Calculated properties

With r²SCAN+rVV10//rev-vdW-DF2, we obtain for an adlayer of TiCp on N/Ti-terminated TiN(100) (1.34 nm² surface supercell) (remark: not checked against measurements) a mean formation energy per adsorbate (0.7 per nm², against Ti(s), CH4(g) and H2(g)) of 5.60 eV and a mean formation energy per adsorbate (5.2 per nm², against Ti(s), CH4(g) and H2(g)) of 5.59 eV.
With r²SCAN on r²SCAN+rVV10 geometries, we obtain for an F atom (bonded to Ti of the surface) of reacted octafluorocyclobutane (split into F (on Ti), C4F5 (on Ti) and 2 × F (on Si and Ti)) on bare, unpassivated (001) surface of the C54 polymorph of TiSi₂ (surface concentration Γ = 0.64 nm⁻²) (remark: the thin slab distorts; the surface is metastable, as it has a lower form; other products may be lower) a Bader charge of F (ground state) of -0.66 e, a Bader charge of F (with the core hole, counting its charge) of 0.00 e and an adsorbate's gain of Bader electrons with the core hole (which overstates the charge transfer) of 0.39.